formula & space group & system & functional & remark & result \\
\hline
ZrTi7N8 & Cmmm, orthorhombic & neutral N monovacancy (site 2 of 3), 32-atom cell & DFT-HSE06 & - & density of states within about 0.4 eV of the Fermi level 0.335 states/eV per atom \\
FePd2Ni5 & I4/mmm, tetragonal & - & DFT-HSE06 & doubtful: the run may have ended in a false, metastable or unconverged electronic or spin state & density of states within about 0.4 eV of the Fermi level 0.316 states/eV per atom; spin polarisation near the Fermi level -30.79 %; largest spin moment on one atom 3.506 μB \\
Ru7Ge2Si5 & P4/mmm, tetragonal & - & AM05 & - & density of states within about 0.4 eV of the Fermi level 0.184 states/eV per atom \\
Ag16SiGe & C2/m, monoclinic & - & AM05 & doubtful & density of states within about 0.4 eV of the Fermi level 0.261 states/eV per atom \\
La6Rh10Pt2Ga3As9 & C2, monoclinic & middle pair & BEEF-vdW & - & density of states within about 0.4 eV of the Fermi level 0.600 states/eV per atom \\
Cs3RbK2Bi2 & P3m1, trigonal & neutral interstitial F, 32-atom cell & DFT-HSE06 & - & density of states within about 0.4 eV of the Fermi level 1.021 states/eV per atom \\
W4Te7S & Pm, monoclinic & - & r2SCAN+rVV10 & - & density of states within about 0.4 eV of the Fermi level 0.229 states/eV per atom \\
Mg3Zr2Ga3 & Pmmm, orthorhombic & substitutional Cd on the Mg site (site 1 of 3), 1 in 12 & DFT-HSE06 & - & density of states within about 0.4 eV of the Fermi level 0.283 states/eV per atom \\
Ta2As3P & C2/m, monoclinic & substitutional Sb on the As site (8-fold site), 1 in 18 & DFT-PBEsol & - & density of states within about 0.4 eV of the Fermi level 0.150 states/eV per atom \\
MoPt9In2 & P4/mmm, tetragonal & substitutional Zn on the Pt site (site 3 of 4), 1 in 18 & OFR2 & - & density of states within about 0.4 eV of the Fermi level 0.588 states/eV per atom \\
Ga3AlP2Sb2 & P3m1, trigonal & neutral Sb monovacancy (next to 3 Al and 1 Ga), 32-atom cell & DFT-r2SCAN & - & density of states within about 0.4 eV of the Fermi level 0.122 states/eV per atom \\
Bi2O2Te & I4/mmm, tetragonal & substitutional Sb on the Bi site, 25% Sb & DFT-PBEsol & - & density of states within about 0.4 eV of the Fermi level 0.075 states/eV per atom \\